Computed values

## rutile WO2 (space group P42/mnm), -3% biaxial strain in the (110) plane
GGA-PBE results
theoretical band-gap energy: 0.00 eV